tetragonal aluminum antimonide(101) surface (#136), 11.3 Å film
functional: r2SCAN+D3(BJ)
CBM depth below vacuum: 3.99 eV
experiment: AlSb (zincblende, F-43m): electron affinity 3.6 eV (300 K)

AuInBi (P63mc)
functional: PET-OMat-S (machine-learned potential)
Voigt–Reuss–Hill shear modulus: 11.17 GPa
Hill-averaged Young's modulus: 31.23 GPa
elastic stiffness c11: 78.65 GPa
elastic stiffness c12: 54.23 GPa
elastic stiffness c13: 39.07 GPa
elastic stiffness c33: 53.87 GPa

tetragonal InSnBi intermetallic (#107), (100)-oriented surface, 7.2 Å film
functional: SOGGA
remark: doubtful
density of electronic states g(E) within roughly 0.2 eV on either side of the Fermi level: 0.348 states/eV per atom

cubic Ag4SnBi intermetallic (#216), neutral Ag vacancy (V_Ag), 24-atom cell, from the pure elements
functional: HSE06
remark: doubtful: it includes the strain energy of another functional's geometry
E_f: 0.55 eV

tetragonal CrCoPt2 intermetallic (#139), (100)-oriented surface, 5.6 Å film
functional: PBEsol
remark: not the ground state
WF: 5.11 eV

L12 FePt3 (Pm-3m), Zr substituting for Fe, 1 in 8
functional: r2SCAN
remark: not the ground state
a-axis lattice constant: 3.908 Å
average distance from the impurity site to the 12 nearest atoms: 2.806 Å
ΔV_atom/V_atom: 1.411 %

L10 NiPt, Pt-site Zn (Zn_Pt), 1 in 16
functional: PBEsol
substitutional energy: -0.51 eV

BaTlAs (P3m1), Zn substituting for Tl, 1 in 9
functional: HSE06
remark: doubtful
calculated largest energy gap near the Fermi level: 0.348 eV

rubidium nickel hydride Rb2NiH4, slab model of the (100) surface, about 9 Å thick (on the ordered crystal's own axes), with Cl for the outermost H
functional: HSE12
CBM depth below vacuum: 3.13 eV

AgAl6 (R-3m), (11-20) surface, 7.2 Å film
functional: LDA
remark: doubtful: it includes the strain energy of another functional's geometry
surface energy σ: 1.11 J/m2

tetragonal Co4Pt5Cu intermetallic (#123)
functional: r2SCAN-L
remark: doubtful: it includes the strain energy of another functional's geometry
formation enthalpy: -0.09 eV atom⁻¹

tetragonal FeCoPt4Ni2 intermetallic (#139), (100)-oriented surface, 5.7 Å film
functional: HSE12s
density of electronic states g(E) within roughly 0.2 eV on either side of the Fermi level: 0.282 states/eV per atom
near-E_F spin polarization: -21.15 %
max. atomic spin moment m_s: 3.644 Bohr magnetons

cubic ScIrCoIn intermetallic (#216), (110)-oriented surface, 4.4 Å film
functional: HSE06
remark: doubtful: it includes the strain energy of another functional's geometry
surface energy σ: 1.07 J/m2

CsLi2Sb (Pmmn), (100) surface, 9.5 Å film
functional: LDA
CBM depth below vacuum: 2.06 eV

NdRh2B2C (I4/mmm)
functional: vdW-DF2
net magnetic moment μ: 0.48 μB/atom

monoclinic hafnium tantalum carbide Hf3Ta4C7 (#8), C-site N (N_C) (site 6 of 7), 1 in 21
functional: r2SCAN
a-axis lattice constant: 5.548 Å
b-axis length: 3.202 Å
unit cell dimension c: 18.41 Å
average distance from the impurity site to the 6 nearest atoms: 2.297 Å
ΔV_atom/V_atom: -0.223 %

hexagonal TiAgIn intermetallic (#194), (11-20)-oriented surface, 4.6 Å film
functional: HSE06
remark: doubtful: it includes the strain energy of another functional's geometry
surface energy σ: 1.00 J/m2

trigonal In2Al4P3Sb3 (#156)
functional: PET-OMAD-S (machine-learned potential)
formation enthalpy: -0.21 eV atom⁻¹

monoclinic thallium indium iodide Tl3In2I5 (#12), neutral I vacancy (V_I) (next to 1 In and 5 Tl), 30-atom cell, from the pure elements
functional: optB88-vdW
remark: doubtful: it includes the strain energy of another functional's geometry
E_f: 3.14 eV

infinite-layer SrCuO2
functional: PBEsol+DMFT
largest screened d-shell local moment in the paramagnetic phase: 0.163 Bohr magnetons
maximum short-time (τ = 0) d-shell moment: 0.749 Bohr magnetons

CsRb2BiF6 (R3), neutral F vacancy (site 1 of 2), 40-atom cell, from the pure elements
functional: SevenNet-l3i5 (machine-learned potential)
E_f: 4.19 eV

SrGa2B2O7 (Cmcm), neutral Ga vacancy, 48-atom cell
functional: MS1
M_tot per cell: 3 Bohr magnetons
max. atomic spin moment m_s: 0.713 Bohr magnetons

InSbSe, sheet
functional: r2SCAN+rVV10
calculated largest energy gap near the Fermi level: 1.654 eV
calculated occupied-unoccupied gap: 1.654 eV

monoclinic Cd3ZnS3Te (#8), Zn-site Cu (Cu_Zn), 1 in 4
functional: r2SCAN+rVV10
remark: doubtful
calculated largest energy gap near the Fermi level: 0.584 eV

monoclinic lead tin telluride Pb3SnTe4 (#12)
functional: r2SCAN
a-axis lattice constant: 7.952 Å
b-axis length: 4.591 Å
unit cell dimension c: 15.24 Å
density: 7.578 g/cm^3
mean distance to the closest neighbouring atom: 3.239 Å
average distance from Te to its 6 nearest neighbors: 3.248 Å

monoclinic Mo4S4SeTe3 (#8), neutral Te-on-Mo antisite (Te_Mo) (next to 4 S and 2 Te), 24-atom cell, from the pure elements
functional: r2SCAN+D3(BJ)
E_f: 5.17 eV

monoclinic WMoSSe3 (#11), two-dimensional crystal, 2 layers
functional: HISS
calculated direct gap E_g,dir: 2.153 eV
hole eff. mass (directional harmonic avg.): 1.113 m_0

tetragonal Rh3Zn intermetallic (#139)
functional: HSE06
density of electronic states g(E) within roughly 0.4 eV on either side of the Fermi level: 0.533 states/eV per atom

tetragonal lanthanum gold zinc germanide LaAuZn2Ge(100) surface (#107), 8.5 Å film
functional: PET-OMat-S (machine-learned potential)
surface energy σ: 0.95 J/m2

tetragonal Np2Pt2In intermetallic (#127)
functional: PBEsol
remark: not the ground state
a-axis lattice constant: 7.630 Å
unit cell dimension c: 3.653 Å

hexagonal dicobalt arsenide (#189)
functional: r2SCAN
density of electronic states g(E) within roughly 0.4 eV on either side of the Fermi level: 0.745 states/eV per atom
near-E_F spin polarization: -40.32 %
max. atomic spin moment m_s: 1.423 Bohr magnetons

Y2HfN3 (I4/mmm), neutral Hf vacancy, 30-atom cell, from the pure elements
functional: r2SCAN+SOC
remark: doubtful: it includes the strain energy of another functional's geometry
E_f: 2.88 eV